DFT results

According to DFT-HSE06, a Ca-on-Y substitution (site 2 of 3) in ordered Mg<sub>0.8</sub>Zn<sub>0.2</sub>Y in P4/mmm (5% Ca doping) has a density of states within about 0.4 eV of the Fermi level of 0.783 states/eV per atom.